Simulation summary

An O atom (neighbours Zn at 1.85 Å (which has 3 O), Ga at 1.86 Å (4 O), In at 2.19 Å (5 O)) in amorphous InGaZnO4 of low density (4.75 g/cm³) (defect-free, quenched sample 1, 1 eV broadening, energy scale calibrated to ZnO's measured peak) was studied in r2SCAN with a full core hole (remark: such values missed their lab check; a learned potential made the glass), where its O K-edge absorption onset at a cross section of 0.25 Mb equals 531.88 eV, its absorption-weighted mean photon energy ⟨E⟩ at the O K edge from 528 to 548 eV equals 538.67 eV, its location of the 1st of 4 maxima in the O K-edge absorption cross-section equals 533.4 eV, its O K-edge photoabsorption peak location (no. 2 of 4) equals 535.6 eV, its hν at O K-edge XAS peak 3 of 4 equals 541.4 eV and its O K-edge XAS peak position (4th of 4 peaks) equals 546.1 eV.